Computed values

| compound | space group | case | functional | calculated bandgap [eV] | experimental value |
|---|---|---|---|---|---|
| RbRhSe2 | R3m | - | r²SCAN | 1.06 | - |
| Ga6P2As3Sb | Pmm2 | - | HISS | 1.45 | - |
| Mg2NBr | R-3m | - | HSE | 3.31 | - |
| Au3PtGa4 | P4/mmm | - | HSE | 0.00 | - |
| CdAlInSeTe3 | P1 | - | GW (G0W0 from r²SCAN) | 2.32 | - |
| AlAsSiS | P3m1 | - | r²SCAN0 | 2.57 | - |
| TiVWSi6 | Fmm2 | - | HSE12s | 0.00 | - |
| barium dioxide | Immm | - | HSE | 3.99 | - |
| lead(II) titanate | P21/m | - | HSE | 4.07 | - |
| BaHfAu2Ga2 | Amm2 | - | r²SCAN+SOC | 0.00 | - |
| NbNi2Al | P4/mmm | at the lattice parameters of NbPd2Al | MS-B86bl | 0.00 | unstrained NbNi2Al (Heusler, Fm-3m): band gap = 0 eV (a metal, no gap) |
| CoAg7 | I4/mmm | at the lattice parameters of CoPd7 | PBEsol+DMFT | 0.00 | - |